First-principles data

Compound, Symmetry, System, Method, Result
Ti2Te, P63/mmc, on the lattice of Pt2Te, HSE06, computed band gap 0.00 eV
Sr2AuP, Fm-3m, -, SOGGA, C44 26.39 GPa; ν (Hill average) 0.244; polycrystalline longitudinal sound velocity 3.777 km/s; transverse elastic wave velocity in the polycrystal 2.197 km/s; elastic Debye temperature θD 247.5 K
BaMg2Ag4, I4/mmm, -, r2SCAN, enthalpy of formation -0.21 eV atom⁻¹
SrRuIrO6, P312, -, SevenNet-l3i5 (machine-learned potential), mean atomic volume 14.3 Å³ per atom
Fe3Ga, Immm, +2% strain applied along the [010] axis, HSE06, computed band gap 0.00 eV
AgAlGeS4, I-4, -, PBEsol, C13 35.91 GPa; C33 58.56 GPa; C44 27.77 GPa; ν (Hill average) 0.291; polycrystalline longitudinal sound velocity 4.194 km/s; transverse elastic wave velocity in the polycrystal 2.277 km/s
SnGe3S2Se2, R3m, -1.5% (0001) biaxial strain, PET-OMat-S (machine-learned potential), lowest zone-centre optic mode frequency (negative when imaginary) 38.62 1/cm
LuCoC2, Amm2, -, MACE-MPA-0 (machine-learned potential), mean atomic volume 11.5 Å³ per atom